First-principles data

formula & space group & system & functional & remark & result \\
\hline
Si(100)-(2×1), with one OH and one H on each dimer, and every OH on the same side of the row versus amorphous HfO2 with 6.7 OH per nm² & - & initial uptake of MoO2Cl2 with no inhibitor, gas-phase precursor at a pressure of 10 Pa & transition-state theory on rev-vdW-DF2//r2SCAN+rVV10 (no better than guessing on published processes) & this method missed its lab check on sticking probabilities; first steps on ideal surfaces, not a film's selectivity; one patch of a glass that a learned potential made; this approach missed its lab check on selectivity & log10 of the uptake rate on hydroxylated Si over that on HfO2 (250 °C) -3.7; log10 of the uptake rate on hydroxylated Si over that on HfO2 (400 °C) -3.9; log10 of the uptake rate on hydroxylated Si over that on HfO2 (550 °C) -3.7 \\
amorphous In-Ga oxide (In:Ga = 3:1) & - & O atom (of a hydroxyl; neighbours In at 2.19 Å (which has 6 O), In at 2.29 Å (6 O), In at 2.33 Å (6 O); H at 0.992 Å; 0.99 Å from the defect) at interstitial H (charge +1; as a hydroxyl; nearest metals In at 2.7 Å, In at 2.8 Å, In at 2.8 Å, In at 3.0 Å and In at 3.0 Å) & r2SCAN with half a core hole & such values missed their lab check; a learned potential made the glass; includes a lasting rearrangement of the glass & O K-edge XAS onset shift vs. the same atom in the defect-free structure 1.15 eV; O K-edge XAS spectral centroid relative to that of the same atom in the absence of the defect 1.17 eV \\
elementary step *EtCp → *cyclo[C(CH2CH2)CHCHCHCH] + *H over Ru(10-11) & - & - & RPBE//rev-vdW-DF2 & not checked against measurements & reaction energy at infinite separation of the adsorbed species -0.12 eV \\
the gas-phase ion-pair formation e⁻ + Ga(SiH3) → Ga⁺ + SiH3⁻ + e⁻ & - & - & PBE0-D3(BJ)//ωB97X-D3(BJ) & not checked against measurements & thermodynamic threshold energy at 0 K 6.96 eV \\
Cu & Fm-3m & Rh on Cu's site at the top of the slip by 1/6[11-2] on (111) & DFT-r2SCAN & not checked against measurements & segregation energy at the site closest to the fault plane (negative = bound) -0.003 eV; segregation energy at the lowest-energy site near the fault (negative = bound) -0.008 eV; Δγ per 1% of sites (dilute random solution estimate) 0.0 mJ/m² \\
wurtzite BeO & P63mc & Ni on Be's site & r2SCAN with HSE06 band edges & this method missed its lab check on levels & zero-phonon line energy E_ZPL for capture of a hole by the defect with charge -1 5.73 eV; reorganization energy for hole capture by the q = -1 defect 1.06 eV; mean phonon energy Eph for capture of a hole by the -1 charge state 106 meV; lower-bound Huang-Rhys factor for capture of a hole by the defect with charge -1 10.0; classical barrier ΔEb for non-radiative hole capture in the -1 charge state 5.13 eV; 300 K emission peak width (FWHM) for capture of a VBM hole by the -1 charge state 0.80 eV \\
substrate-free ZrO2 film 8 cation layers thick, cut parallel to the (112) plane of the tetragonal P42/nmc crystal & - & indexed with a = 3.6 Å, b = 3.6 Å, c = 5.2 Å, clean slab biaxially strained by +1.5% & r2SCAN+rVV10 & not checked against measurements; it may have no barrier to the lower form; only metastable & average cation Bader charge in cation layer 1 from the surface (averaged over both surfaces) 2.59 e; average cation Bader charge in cation layer 2 from the surface (averaged over both surfaces) 2.65 e; average cation Bader charge in cation layer 3 from the surface (averaged over both surfaces) 2.69 e; average cation Bader charge in cation layer 4 from the surface (averaged over both surfaces) 2.69 e \\
InGaZnO4 (amorphous, low density, 4.75 g/cm³) & - & O atom (of a hydroxyl; neighbours Zn at 1.95 Å (which has 3 O), In at 2.13 Å (4 O); H at 0.974 Å; 0.97 Å from the defect) at an O vacancy holding two H (charge +2; as one H on metal and a hydroxyl; the missing O was bonded to 2 In and 1 Ga; nearest metals Ga at 1.7 Å, In at 2.0 Å, In at 2.3 Å, In at 3.6 Å and Zn at 4.6 Å) & DFT-r2SCAN & such values missed their lab check; a learned potential made the glass & ¹⁷O quadrupole coupling C_Q (eQV_zz/h) 7.07 MHz; asymmetry parameter of the nuclear quadrupole interaction 0.55 \\
cyclo[CH(SiCl2)CHCHCHCH] adsorbed on Ni/Si-terminated NiSi(010) (axes b < a < c) & - & - & rev-vdW-DF2 & - & net QTAIM charge on the adsorbate -1.24 e; ΔΦ (after minus before adsorption) at one adsorbate per 1.16 nm² -0.27 eV; highest harmonic vibrational frequency of the adsorbate 3093 cm-1 \\
SiH2 adsorbed on bare RuAl(110) & - & coverage 1.00 per nm², intact & rev-vdW-DF2 & at best metastable, as a reacted form is lower in r2SCAN+rVV10 & shortest bond from adsorbate Si to surface Ru 2.41 angstrom \\
β-Si3N4(0001) (6.0 NH2/nm², 6.0 NH/nm²) & - & surface N atom (bonded to H and Si, and to Si of the adsorbate; donating an H bond to N; level with the adsorbate-free surface's top heavy atom) beside the adsorbed product of the step N-H* + SiMe2(NMe2)2 → N-SiMe2(NMe2)* + HNMe2, adsorbed at an areal density of 0.67/nm² & r2SCAN+rVV10 & the product may have lower forms & d_N-H 1.02 angstrom; d_N-Si 1.72 angstrom; d(N–Si_ads) 1.72 angstrom; d(H···N) of the donated H-bond 1.98 angstrom \\
gas-phase dissociation ZrCpH2⁺ → ZrH2 + Cp⁺ & - & - & ωB97M-V//ωB97X-D3(BJ) & not checked against measurements & energy change on dissociation at 0 K 6.73 eV \\